Calculated properties

At the r2SCAN level, Tl₄CdHgTe₄ (space group No. 10) (remark: doubtful: it relaxed to a cell whose proportions differ from the given one's by over 8%) shows a formation energy per atom of -0.27 eV atom⁻¹.